Y- and H-doped o-Hf0.5Zr0.5O2 (Pca2₁), Y on 6.25% of cation sites and H on 3.12% of anion sites, fully relaxed, single Hf15Zr15Y2O62H2 SQS; PBEsol (remark: not checked against measurements); average ion-clamped dielectric constant ε_∞: 5.29
Hf0.5Zr0.5O2 (polar orthorhombic, No. 29) doped with Ge and Ce on 6.25% and 6.25% of the cation sites respectively, fully relaxed, single Hf14Zr14Ge2Ce2O64 SQS; r2SCAN (remark: not checked against measurements); average ion-clamped dielectric constant ε_∞: 4.96
vacancy-compensated Ca-doped Pca2₁ Hf0.25Zr0.75O2, Ca on 6.25% of cation sites and vacancies on 3.12% of O sites, fully relaxed, single Zr23Hf7Ca2O62 SQS; HSE06 (remark: not checked against measurements); average ion-clamped dielectric constant ε_∞: 4.49
monoclinic (P21/c) Hf0.75Zr0.25O2 with Al on 6.25% of the cation sites and compensating vacancies on 1.56% of the O sites, stress-free, one quasi-random Hf23Zr7Al2O63 cell; r2SCAN+rVV10 (remark: not checked against measurements); average ion-clamped dielectric constant ε_∞: 4.54
tetragonal (P42/nmc) HfO2 doped with Mg on 3.12% of the cation sites, with compensating vacancies on 1.56% and uncompensated vacancies on 1.56% of the O sites, fully relaxed, single Hf31MgO62 SQS; PBEsol (remark: not checked against measurements; the tetragonal cell is distorted, and is tetragonal only on average; the cell is held, and may deform if free); average ion-clamped dielectric constant ε_∞: 5.30
polar orthorhombic (Pca21) ZrO2 with N on 1.56% of the anion sites and Cl on 1.56% of the anion sites, no applied stress or strain, modeled with a Zr32O62NCl cell; r2SCAN+rVV10 (remark: not checked against measurements); average ion-clamped dielectric constant ε_∞: 5.14
Hf0.75Zr0.25O2:Si (Pca2₁, Si on 6.25% of cation sites), fully relaxed, single Hf23Zr7Si2O64 SQS; PBEsol (remark: not checked against measurements); average ion-clamped dielectric constant ε_∞: 5.12
(Ga, P) co-doped monoclinic Hf0.5Zr0.5O2 (P21/c) with 3.12% Ga and 3.12% P on the cation sites, fully relaxed, single Hf15Zr15GaPO64 SQS; r2SCAN (remark: not checked against measurements); average ion-clamped dielectric constant ε_∞: 4.61
vacancy-compensated Eu-doped Pca2₁ HfO2, Eu on 18.8% of cation sites and vacancies on 4.69% of O sites, fully relaxed, single Hf26Eu6O61 SQS; LDA (remark: not checked against measurements; the polar phase is strongly distorted; a more distorted form of the stress-free polar phase is lower); average ion-clamped dielectric constant ε_∞: 4.99
(Al, P) co-doped monoclinic HfO2 (P21/c) with 9.38% Al and 9.38% P on the cation sites, fully relaxed, single Hf26Al3P3O64 SQS; PBEsol (remark: not checked against measurements); average ion-clamped dielectric constant ε_∞: 4.61
vacancy-compensated Eu-doped Pca2₁ ZrO2, Eu on 12.5% of cation sites and vacancies on 3.12% of O sites, fully relaxed, single Zr28Eu4O62 SQS; r2SCAN (remark: not checked against measurements; a more distorted form of the stress-free polar phase is lower); average ion-clamped dielectric constant ε_∞: 4.86
tetragonal (P42/nmc) Hf0.75Zr0.25O2 with Ba on 6.25% of the cation sites and compensating vacancies on 3.12% of the O sites, stress-free, one quasi-random Hf23Zr7Ba2O62 cell; LDA (remark: not checked against measurements; the tetragonal cell is distorted, and is tetragonal only on average); average ion-clamped dielectric constant ε_∞: 5.17
polar orthorhombic (Pca21) HfO2 with Sc on 6.25% of the cation sites and P on 6.25% of the cation sites, stress-free, one quasi-random Hf28Sc2P2O64 cell; LDA (remark: not checked against measurements); average ion-clamped dielectric constant ε_∞: 5.03
polar orthorhombic (Pca21) ZrO2 with Ca on 6.25% of the cation sites and Ta on 12.5% of the cation sites, stress-free, one quasi-random Zr26Ta4Ca2O64 cell; PBEsol (remark: not checked against measurements); average ion-clamped dielectric constant ε_∞: 5.51
polar orthorhombic (space group No. 29) Hf0.5Zr0.5O2 co-substituted with Gd (6.25% of cation sites) and Ti (3.12% of cation sites) plus compensating O-site vacancies (1.56% of O sites), fully relaxed, single Zr15Hf14Gd2TiO63 SQS; LDA (remark: not checked against measurements); average ion-clamped dielectric constant ε_∞: 5.32
monoclinic (P21/c) Hf0.5Zr0.5O2 with Y on 3.12% of the cation sites and P on 3.12% of the cation sites, stress-free, one quasi-random Hf15Zr15YPO64 cell; LDA (remark: not checked against measurements); average ion-clamped dielectric constant ε_∞: 5.04